Simulation summary

Calculations on Pa-3 platinum diphosphide (100) covered by P4/nmm SmSF(001) with r2SCAN+rVV10 with HSE06 band edges (remark: 4f levels left out) yield a valence band offset of SmSF with respect to PtP2 of -1.74 eV and a conduction band offset of SmSF with respect to PtP2 of -1.46 eV.